Within r²SCAN, Ba2InAl (space group Amm2) is found to have an average atomic basin volume of barium from Bader analysis of 34.5 Å3, an average atomic basin volume of indium from Bader analysis of 46.3 Å3 and an average atomic basin volume of aluminum from Bader analysis of 40.3 Å3.